Formula & Case & Functional & Remark & Initial-state gallium 1s core-electron binding energy minus its mean value in the film without defects [eV] & Defect-induced initial-state shift in the Ga 1s binding energy of the same atom [eV] \\
\hline
reduced-density amorphous InGaZnO4 (ρ = 4.75 g cm⁻³) & Ga atom (bonded to 4 O; 2.82 Å from the defect) at an O vacancy (charge +2; the missing O was bonded to 2 In and 1 Ga; nearest metals Ga at 2.0 Å, In at 2.4 Å, Zn at 2.8 Å, Ga at 2.8 Å and In at 2.8 Å) & DFT-r2SCAN & not checked against measurements; a learned potential made the glass; includes a lasting rearrangement of the glass; without the cell's charged background, about 0.2 eV higher per unit of positive charge; with the core hole its sign may differ & 0.60 & 0.21 \\